Computed values

## the reaction CH4* → CH3* + H* on Al/Ni-terminated NiAl(110) precovered with 12.8 Al per nm², 0.94 nm² cell
harmonic transition-state theory on rev-vdW-DF2 results
remark: this method missed its lab check on clean surfaces' barriers; the surface itself rearranges
log10 of the reverse rate coefficient in s⁻¹ per surface site at 300 °C, for unit coverages of the reacting species: 0.9

## loss of one I atom from adsorbed AlClI₂ to the Al/Co-terminated CoAl(110) surface, leaving AlClI* and I*
harmonic transition-state theory on r²SCAN+rVV10//rev-vdW-DF2 results
remark: the same calculation in rev-vdW-DF2 missed its lab check on barriers; a bond is so stretched that an adsorbate may be little more than its pieces; the slab's lower magnetic state isn't used
log10 of the reverse rate coefficient in s⁻¹ per surface site at 300 °C, for unit coverages of the reacting species: 5.4